Calculations on interstitial hydrogen in tungstenite (WS₂) [P6₃/mmc, no. 194] (2H polytype, at the measured lattice, charge +1, atom: W with 1 H at 1.85 Å and 6 S at 2.39 to 2.44 Å, 1.9 Å from the defect) with PBEsol ΔSCF on r2SCAN geometries (remark: such values missed their lab check, which had only other elements) yield a W 4f core-level shift relative to the perfect crystal of 0.78 eV.
Calculations on a lithium–tungsten defect pair (Li(Zn)–W(In)) in ZnGaInO₄ [P2/m, no. 10] (Ga and Zn ordered in rows, charge +2, on the In site with 6 O at 2.15 to 2.21 Å, atom: W with 6 O at 1.84 to 2.06 Å, part of the defect) with HSE06 ΔSCF on r2SCAN geometries (remark: such values missed their lab check, which had only other elements) yield a W 4f BE shift referenced to the tungsten-on-gallium defect with charge +3 of -0.70 eV.